When double perovskite WMgCa2O6 is calculated with r2SCAN, the energy of a vacancy of O in a face is 5.30 eV.

We ran r2SCAN+U on Ba3Mo2O8 (barium molybdenum oxide) (#5) and found that its energy of a vacancy of O in a face is 4.16 eV.

When Mg4VO5 (magnesium vanadium oxide) (#87) is calculated with r2SCAN+U, the energy of a vacancy of O in a face is 6.44 eV.

When cubic SnBaO3 is calculated with r2SCAN, the energy of a vacancy of O in a face is 2.49 eV.

We ran r2SCAN+U on berdesinskiite (V2TiO5) (element: O, face: (1 0 -1)) and found that its energy of a vacancy of O in a face is 4.33 eV.

When TiV3O9 (titanium vanadium oxide) (#14) (element: O, face: (1 1 0)) is calculated with r2SCAN+U, the energy of a vacancy of O in a face is 2.73 eV.

When CaMo2O4 (Fd-3m) is calculated with r2SCAN+U, the energy of a vacancy of O in a face is 5.14 eV.

When AcVO4 (actinium vanadium oxide) (#14) (element: O) is calculated with r2SCAN+U, the energy of a vacancy of O in a face is 5.03 eV.

We ran r2SCAN+U with 2.4 eV on Fe on gamma-WFe2O6 (element: O, u: Fe 2.4) and found that its energy of a vacancy of O in a face is 2.63 eV.

When Ga4V2O9 (gallium vanadium oxide) (#165) is calculated with r2SCAN+U, the energy of a vacancy of O in a face is 3.84 eV.

When Ba6ZrO8 (barium zirconium oxide) (#225) is calculated with r2SCAN, the energy of a vacancy of O in a face is 5.31 eV.

We ran r2SCAN+U on orthorhombic VCaO3 (element: O, face: (1 0 0)) and found that its energy of a vacancy of O in a face is 2.43 eV.

We ran r2SCAN on Sc2Zr5O13 (scandium zirconium oxide) (#146) and found that its energy of a vacancy of O in a face is 5.89 eV.

When Ti3SnO8 (titanium tin oxide) (#65) (element: O) is calculated with r2SCAN, the energy of a vacancy of O in a face is 2.42 eV.

When Ti2V4O9 (titanium vanadium oxide) (#165) is calculated with r2SCAN, the energy of a vacancy of O in a face is 5.59 eV.

When SrCaYBiO6 (P-1) (element: O) is calculated with r2SCAN, the energy of a vacancy of O in a face is 0.79 eV.